Calculated properties

r2SCAN+rVV10 run on free-standing (101) slab of polar orthorhombic (Pca21) ZrO2 with 8 cation layers, polar direction c, 37 Å² surface cell with 2 H⁺ attached to the negative face and 2 OH⁻ to the positive face (remark: not checked against measurements; it may have no barrier to the lower form; only metastable) finished: interplanar spacing of cation planes 7 and 8, indexed from the surface the polarization points toward = 1.708 angstrom